Simulation summary

interstitial H near the interface of SiO2 on the polar faces of 4H-SiC (model 3), 5.0 Å into the 4H-SiC from interface 1, the Si face, (0001), of 4H-SiC against SiO2, bonded to 1 C + 1 Si at charge +1, bonded to 4 Si at charge -1; HSE (remark: one site in one model); total spin magnetisation in charge state +1 0.00 Bohr magnetons; nearest-neighbor distance of the H atom, to C, charge state +1 1.104 angstrom; IAO-based partial atomic charge on H at total charge +1 0.24 e